Compound & Symmetry & Case & Theory & Remark & Result \\
\hline
RuIr$_2$ZnGa$_2$Ge$_2$ & Pnna, #52 & - & DFT-HSE06 & - & free path beyond which half of the heat is carried at 300 K by the Boltzmann equation in HSE06 34.0 nm; share of the heat-carrying phonons' scattering that is by four-phonon collisions at 300 K by the Boltzmann equation in HSE06 8.9 % \\
LiPtAsO$_5$ & P$\bar{1}$, #2 & temperature: 300 & Boltzmann equation in the hybrid HSE06 & - & mean lattice thermal conductivity at 300 K by the Boltzmann equation in HSE06 27.49 W/(m K); lattice thermal conductivity in HSE06 at 300 K in the worst direction 3.14 W/(m K); ratio of the lattice thermal conductivity in HSE06 at 300 K in the best direction to that in the worst 16.1; mean width of the phonons, as a share of their frequency, in HSE06 at 300 K 1.1 %; share of the lattice thermal conductivity that is tunnelling between modes at 300 K by the Boltzmann equation in HSE06 0.98 % \\
Ag2HgSiTe4 & Pc & - & DFT-r2SCAN & - & shear modulus 15 GPa; Young's modulus 39 GPa \\
MgPo & P6$_3$mc, #186 & - & r2SCAN+rVV10 & - & formation energy -0.73 eV/atom \\
Cu$_2$SeS$_3$ & P2$_1$, #4 & - & r2SCAN+rVV10 & - & shear modulus 37 GPa; Young's modulus 98 GPa \\
V$_3$BC$_2$ & Cmcm, #63 & spin-orbit: if heavy & linear response in r2SCAN & - & electron-phonon coupling λ 0.48 \\
AuSbSe & Pca2$_1$, #29 & - & DFT-HSE06 & - & complexity factor of the electrons in HSE06 2.3; electron mass in HSE06, in the lightest direction 0.17 mₑ; electron mass in HSE06, in the heaviest direction 0.53 mₑ; least vertical distance from the electrons' band to the next, near its edge, in HSE06 0.36 eV; assured complexity factor of the electrons in HSE06 2.3; assured density-of-states mass of the electrons in HSE06 0.47 mₑ \\
Hf$_2$CN & I4$_1$/amd, #141 & (100)-oriented surface & DFT-r2SCAN & - & work function 2.56 eV \\
Mg$_{13}$ZnSe$_{14}$ & P3m1, #156 & (10$\bar{1}$9)-oriented surface & r2SCAN+rVV10 & may be polar & surface energy 0.58 J/m2 \\
Zn$_2$GeTe$_4$ & I$\bar{4}$, #82 & - & DFT-HSE06 & - & calculated least direct gap 1.18 eV \\
CsZnInTe$_3$ & C2/c, #15 & - & DFT-r2SCAN & - & net magnetic moment 0.00 μB/atom \\
Ca$_3$SiO & Pnma, #62 & - & DFT-HSE06 & - & net magnetic moment 0.00 μB/atom \\
LiSc$_6$B$_8$N$_3$ & P$\bar{3}$m1, #164 & - & DFT-r2SCAN & - & formation energy -1.16 eV/atom \\
Rb2HgZn2GeTe6 & C2/c & (110) surface & r2SCAN+rVV10 & - & surface energy 0.28 J/m2 \\
BiScO$_4$ & P2/c, #13 & - & DD-r2SCANH with spin-orbit coupling & - & excess of the least direct gap over the band gap by DD-r2SCANH 0.03 eV \\
LiTaOF$_4$ & P4/n, #85 & - & r2SCANh & - & calculated least direct gap 6.30 eV; calculated band gap with spin-orbit coupling 6.17 eV; density 5.02 g/cm³; energy above competing phases 13 meV/atom \\
PdCuGe & P$\bar{6}$2m, #189 & - & DFT-r2SCAN & - & width of the hyperbolic range of photon energy 0.00 eV; chroma C* 10; lightness L* 75; redness a* 9; yellowness b* 5; least plasma energy over polarisations 4.88 eV \\
PrNdW2N6 & P21/m & - & r2SCANh & - & static dielectric constant 20.8 \\
La$_2$CuSiSe & P6$_3$/mmc, #194 & - & DFT-r2SCAN & - & net magnetic moment 0.00 μB/atom \\
TiNb2C3 & P-3m1 & - & DFT-r2SCAN & - & shear modulus 211 GPa; Young's modulus 511 GPa \\
Hf$_2$CCl$_2$ & P$\bar{3}$m1, #164 & - & r2SCAN+D4 & - & density 8.12 g/cm³; energy above competing phases -76 meV/atom; states at Fermi level 0.23 per eV per atom \\
CuSbI & R$\bar{3}$m, #166 & - & DFT-HSE06 & - & calculated band gap 1.55 eV \\
MgCu2HgSn2 & P-4m2 & - & DFT-r2SCAN & - & redness a* less yellowness b* -6.0 \\
Pb2GeO6 & P42/mnm & temperature: 300, grain: 50 & DFT-r2SCAN & without scattering by electrons & lattice thermal conductivity in its best direction at 300 K by the Boltzmann equation in r2SCAN 9.95 W/(m K); mean lattice thermal conductivity with one isotope of each element at 300 K by the Boltzmann equation in r2SCAN 9.11 W/(m K); lattice thermal conductivity along a at 300 K by the Boltzmann equation in r2SCAN 9.95 W/(m K); lattice thermal conductivity along b at 300 K by the Boltzmann equation in r2SCAN 9.95 W/(m K); lattice thermal conductivity along c at 300 K by the Boltzmann equation in r2SCAN 7.30 W/(m K) \\
Sc$_5$MgOs$_4$ & P4/m, #83 & - & DFT-PBEsol & - & shear modulus 60 GPa; Young's modulus 158 GPa \\
CaPr$_2$YZn$_2$ & P4/mmm, #123 & element: Ca & PBEsol, harmonic & - & lowest optical phonon at Γ (negative if imaginary) by PBEsol 55 cm⁻¹; highest phonon at Γ without the LO shift by PBEsol 145 cm⁻¹; lowest phonon among the waves that double the cell (negative if imaginary) by PBEsol 22 cm⁻¹; most imaginary phonon (negative, or 0 if there is none) by PBEsol 0 cm⁻¹; top of the phonon spectrum by PBEsol 181 cm⁻¹; mean phonon frequency by PBEsol 105 cm⁻¹ \\
monoclinic La$_2$NiMnO$_6$ & - & - & r2SCAN+U, averaged at 300 K & - & mean hole mass 1.02 mₑ \\
chalcopyrite CdSiAs2 & I-42d & - & r2SCAN+rVV10, without spin-orbit coupling, averaged at 300 K, over all directions & - & mean hole mass 0.29 mₑ \\
Nb$_5$Co$_4$CuAl$_2$Ge$_3$ & I$\bar{4}$m2, #119 & - & DFT-r2SCAN & - & net magnetic moment 0.00 μB/atom \\
TlAlO3 & Pnma & temperature: 300, bands: hse06, carriers: electrons, doping: 19 & r2SCAN's bands fitted to HSE06's (with spin-orbit coupling) & - & band gap of the bands used, in HSE06 with spin-orbit coupling 2.06 eV \\
LiLaYAuO6 & P21 & - & DFT-r2SCAN & - & net magnetic moment 0.00 μB/atom \\
KSr3Ta4O12 & P-6m2 & (10-11) surface & DFT-r2SCAN & - & surface energy 0.82 J/m2 \\